Computed values

When rhombohedral Hg₄ZnSe₂Te₃ (R3m, no. 160) is calculated with GGA-PBEsol, the elastic stiffness constant C44 is 13.67 GPa, the νH is 0.356, the vL (polycrystal) is 2.926 km s⁻¹, the S-wave velocity of the polycrystalline material is 1.384 km s⁻¹ and the Debye temperature from elastic constants is 147.8 K.
When tetragonal Au₅Ag₂Cu (I4/mmm, no. 139) is calculated with EAM (force field), the elastic stiffness constant C44 is 50.92 GPa, the νH is 0.386, the vL (polycrystal) is 3.438 km s⁻¹, the S-wave velocity of the polycrystalline material is 1.479 km s⁻¹ and the Debye temperature from elastic constants is 196.4 K.
We ran SevenNet-l3i5 (machine-learned potential) on Hf2Ni2GaBi (I-42d) and found that its elastic stiffness constant C44 is 27.51 GPa, its νH is 0.373, its vL (polycrystal) is 4.018 km s⁻¹, its S-wave velocity of the polycrystalline material is 1.808 km s⁻¹ and its Debye temperature from elastic constants is 227.8 K.
We ran PET-OMat-S (machine-learned potential) on rhombohedral Ag₅Cu₂ (R-3m, no. 166) and found that its elastic stiffness constant C44 is 22.30 GPa, its νH is 0.377, its vL (polycrystal) is 3.670 km s⁻¹, its S-wave velocity of the polycrystalline material is 1.629 km s⁻¹ and its Debye temperature from elastic constants is 216.2 K.
We ran MACE-MPA-0 (machine-learned potential) on tetragonal FeSn₄ (P4/mcc, no. 124) and found that its elastic stiffness constant C44 is 18.24 GPa, its νH is 0.360, its vL (polycrystal) is 2.754 km s⁻¹, its S-wave velocity of the polycrystalline material is 1.290 km s⁻¹ and its Debye temperature from elastic constants is 151.0 K.
When tetragonal MgLi₂SiSe₄ (I-42m, no. 121) is calculated with PET-OMat-S (machine-learned potential), the elastic stiffness constant C44 is 18.10 GPa, the maximum phonon frequency at Γ (simulation cell) is 428.9 cm-1, the νH is 0.299, the vL (polycrystal) is 4.159 km s⁻¹, the S-wave velocity of the polycrystalline material is 2.227 km s⁻¹ and the Debye temperature from elastic constants is 257.0 K.
When Ru2PtNiAl4 (R-3m) is calculated with PET-OMat-S (machine-learned potential), the elastic stiffness constant C44 is 76.49 GPa, the νH is 0.298, the vL (polycrystal) is 5.875 km s⁻¹, the S-wave velocity of the polycrystalline material is 3.153 km s⁻¹ and the Debye temperature from elastic constants is 442.0 K.
When tetragonal Fe₂Ni₃Cu (P4/mmm, no. 123) is calculated with EAM (force field), the elastic stiffness constant C44 is 102.1 GPa, the νH is 0.311, the vL (polycrystal) is 5.062 km s⁻¹, the S-wave velocity of the polycrystalline material is 2.649 km s⁻¹ and the Debye temperature from elastic constants is 392.5 K.
We ran GGA-PBEsol on K2NiCl5 (I4mm) and found that its elastic stiffness constant C44 is 5.70 GPa, its largest local magnetic moment (spin contribution) is 0.648 μB, its νH is 0.325, its vL (polycrystal) is 3.104 km s⁻¹, its S-wave velocity of the polycrystalline material is 1.579 km s⁻¹ and its Debye temperature from elastic constants is 177.1 K.
When trigonal YAgS₂ (P3m1, no. 156) is calculated with HSE, the elastic stiffness constant C44 is 10.35 GPa, the νH is 0.355, the vL (polycrystal) is 4.394 km s⁻¹, the S-wave velocity of the polycrystalline material is 2.083 km s⁻¹ and the Debye temperature from elastic constants is 243.6 K.
When tetragonal SnGe₄Si (I-4m2, no. 119) is calculated with GGA-PBEsol, the elastic stiffness constant C44 is 48.95 GPa, the νH is 0.246, the estimated Vickers hardness (empirical correlation) is 5.994 GPa, the vL (polycrystal) is 4.851 km s⁻¹, the S-wave velocity of the polycrystalline material is 2.816 km s⁻¹ and the Debye temperature from elastic constants is 321.7 K.
We ran PET-MAD-S 1.6 (machine-learned potential) on tetragonal Cu₂InAlS₄ (I-42m, no. 121) and found that its elastic stiffness constant C44 is 38.91 GPa, its νH is 0.337, its vL (polycrystal) is 5.210 km s⁻¹, its S-wave velocity of the polycrystalline material is 2.584 km s⁻¹ and its Debye temperature from elastic constants is 319.8 K.